When the Si hop via Si0–Si2+–O at the (001) Si/SiO2 interface (model A, entry 38, d_Si–Si = 2.34 Å, θ_Si–O–Si = 143°) is calculated with PET-MAD (a learned potential, repeats: 2x2x1), the formation energy relative to the atom in crystalline Si is 4.01 eV.